Simulation summary

r²SCAN-D4//ωB97X-D3(BJ) predicts that the gas-phase ligand exchange Ni(acac)2 + SiH3N(CH3)2 → Ni(N(CH3)2)(acac) + SiH3OC(CH3)(CHC(CH3)(O)) (acac: acetylacetonate) (remark: not checked against measurements; a ground state's spin is unsure) has a ΔH_rxn at 298 K of 105.4 kJ/mol.